Simulation summary

[r2SCAN+D3(BJ)] MoRu6Al5 (Immm), (001) surface, 6.3 Å film: work function = 4.7 eV
[r2SCAN] YZnNiGe2 (I-4m2, tetragonal), Zr_Y, 1 in 5: density of states within about 0.4 eV of the Fermi level = 0.234 states/eV per atom